underdense amorphous InGaZnO4 of density 5.24 g/cm³, Zn atom (bonded to 4 O at 1.91 to 2.08 Å), quenched structure 4, no defects by r2SCAN (remark: such values missed their lab check; a learned potential made the glass) → quadrupole coupling C_Q of ⁶⁷Zn -8.2 MHz, field-gradient asymmetry η 0.84